According to RPBE//rev-vdW-DF2, the loss of one H atom from adsorbed BH3 to the Rh(211) surface, leaving BH2* and H*, at a chlorine precoverage of 5.6 atoms per nm² (1.07 nm² cell) (remark: any barrier to entering the layer is left out; the top lies below the separated reactants or products) has a transition-state energy relative to the gas-phase reactant of -1.01 eV.